## H_i defect in amorphous In-Ga-Sn oxide, cation ratio In:Ga:Sn = 4:1:1, 155-atom sample no. 3
HSE06 results
remark: a learned potential made the glass; not checked against measurements; the RPA puts such levels lower in energy
transition level below conduction band (+1/-1, between each charge's most stable site, counting only the hydride at -1): -1.37 eV
transition level below conduction band (+1/-1, between each charge's most stable site): -0.67 eV

## gaseous S(NHMe)(NEtMe), name: (ethylmethylamido)(methylamido)sulfur
ωB97M-V//ωB97X-D3(BJ) results
remark: the ion is at best metastable
S 3p share of the extra electron's orbital in the fragmented anion: 74 %
N 2p share of the extra electron's orbital in the fragmented anion: 17 %
H 1s share of the extra electron's orbital in the fragmented anion: 4 %
root-mean-square radius of the extra electron's orbital in the fragmented anion: 1.7 Å

## substitutional N on an O site near the amorphous Al2O3/amorphous InGaZn4O7 interface, 1.0 Å into the amorphous InGaZn4O7 from interface 1, at a site bonded to 1 Al + 2 Ga + 1 Zn
HSE06 results
remark: one site in one model; a metastable level; the glass itself may hold the carrier; includes a wider rearrangement of the stack; this method missed its lab check
transition level above valence band of amorphous Al2O3 (+2/+1): 1.37 eV
transition level below conduction band of amorphous Al2O3 (+2/+1): 4.07 eV

## isolated Ni atom on bare Si(100) with tilted surface dimers in p(2×2) order, unreacted with the surface
HSE06+D3(BJ)//r2SCAN+rVV10 results
remark: the same calculation in r2SCAN+rVV10 missed its lab check; may include a change of the surface itself; an atom lies within the surface
binding energy against the free atom (positive if bound): 4.15 eV

## GaMe3 adsorbed on α-cristobalite SiO2(101) with 4.9 Si-H per nm², coverage 0.61 per nm², intact
r2SCAN+rVV10 results
net Bader charge on the adsorbate: -0.01 e
vacuum level shift on adsorption: 0.10 eV

## In-Ga-Zn oxide (amorphous, 1:2:1 metal atomic ratio), O atom (bonded to 1 In, 1 Ga and 1 Zn; 3.27 Å from the defect) at an O vacancy (charge 0; the missing O was bonded to 2 In and 1 Ga; nearest metals Zn at 1.5 Å, Ga at 1.8 Å, In at 2.2 Å, In at 2.4 Å and In at 3.7 Å)
r2SCAN results
remark: not checked against measurements; a learned potential made the glass; with the core hole its sign may differ
initial-state O 1s binding-energy shift (relative to its element's mean in the defect-free film): -0.23 eV
initial-state O 1s binding-energy shift (relative to the same atom without the defect): -0.08 eV

## cubic trimolybdenum silicide (#223), Sb diffusing by the vacancy mechanism, on Mo's site, paired with a vacancy of Mo
r2SCAN results
Bader charge of Sb (at the transition state): -0.60 e
magnetic moment of Sb (at the transition state): 0 μB
relaxation volume (at the transition state): 4.2 Å³
shortest Sb-Mo distance (at the transition state): 2.54 Å
shortest Sb-Si distance (at the transition state): 3.21 Å

## In-Ga-Zn oxide (amorphous, 4:2:3 metal atomic ratio), H atom (neighbours Ga at 1.73 Å (which has 5 O), Zn at 1.75 Å (4 O); nearest O at 2.50 and 2.67 Å) at an O vacancy with one H 2.8 Å away (charge -1; as H on metal; the missing O was bonded to 3 In; the metals nearest to the vacant site are In at 1.9 Å, In at 2.0 Å, In at 2.5 Å, In at 3.1 Å and In at 3.2 Å)
HSE06 on r2SCAN geometries results
remark: such values missed their lab check, which had only other elements; a learned potential made the glass; metals trap two of the electrons, and in HSE06 such forms are almost never as stable as charge +1; the sign means little, as η is near 1
quadrupole coupling C_Q of ²H: -0.041 MHz
field-gradient asymmetry η: 0.96